Computed values

formula; symmetry; system; method; result
Sr2TiSnO6; Pmm2, orthorhombic; at 5 GPa; PBEsol; computed band gap 2.2 eV
HfWSe5; I4mm, tetragonal; -; AM05; density of states within about 0.2 eV of the Fermi level 0.549 states/eV per atom